First-principles data

At the r2SCAN+U level, cubic MoCoSr₂O₆ (No. 225) shows a crystal density of 5.70 g/cm3.